{"compound": "complex of one oxygen vacancy and 2 hydrogen atoms near the a-Al2O3/a-InGaZn4O7 interface", "system": "distance from interface 1 into the amorphous Al2O3: 1.9 Å", "method": "HSE06", "remark": "one site in one model; the passivant doesn't stay bonded at the defect; its depth differs with its charge; this method missed its lab check", "transition level above valence band of amorphous InGaZn4O7 (+4/+2) [eV]": 2.39}